r2SCAN+rVV10 gives the band of the N-C stretch of CH2 bonded to C and N (mixed with the N-C stretch of CH3 bonded to N; 2 modes per cell) at the reacting site after the step O-H* + O-Hf(NEtMe)3* → (O)2Hf(NEtMe)2* + HNEtMe (earlier: Hf(NEtMe)4 binds at O-H and loses NEtMe as HNEtMe) on a-SiO2 surface at a coverage of 4.1 OH/nm² (1.5 nm² supercell) (remark: not checked against measurements; one small patch, and a learned potential made the glass; the product may have lower forms) an infrared band strength per cell for out-of-plane polarisation of 8.6 km/mol.